rVV10 gives Sn substituting for S in 2H-TaS2 [P63/mmc] (25% Sn) a density of states within about 0.4 eV of the Fermi level of 0.626 states/eV per atom.

DFT-PBEsol gives the Sc4NiCu3 (110) surface [P4/mmm] (t_film = 9.0 Å) a surface energy of 1.41 J/m2.

DFT (LDA) predicts that an aluminum-on-tin substitution (site 2 of 2) in Ti2Sn3Se10 [P-1] (1-in-6 replacement) (remark: doubtful: it includes the strain energy of another functional's geometry) has a substitution energy of -1.01 eV.

MACE-MPA-0 (machine-learned potential) gives Pt substituting for Pd in Sr2PdSn3 [Fmmm] (1 in 4) a substitution energy of -0.18 eV.

DFT-PBEsol predicts that a neutral Co-on-In antisite (12-fold site) in HfCoIn5 [P4/mmm] (28-atom cell, from the pure elements) has a defect formation energy of -0.06 eV.

DFT-PBEsol gives a neutral Ru vacancy in Ru2IrSi3 [P4/mmm] (24-atom cell, from the pure elements) a defect formation energy of 1.59 eV.

DSH predicts that AlNbO4 [F-43m] has a calculated widest gap near the Fermi level of 9.514 eV and a calculated gap between filled and empty levels of 9.514 eV.

r2SCAN+D3(BJ)-ATM gives a two-dimensional structure of WMo2ReSe8 [Pm] (1-layer slab) a density of states within about 0.2 eV of the Fermi level of 0.342 states/eV per atom.